Simulation summary

At the hybrid DFT (HSE06) level, monoclinic Li2MnNa2O4 in C2/m, no. 12 shows a computed E_gap of 2.90 eV. At the hybrid DFT (HSE06) level, monoclinic AsCsF6K2 in P21/c, no. 14 shows a computed E_gap of 5.79 eV.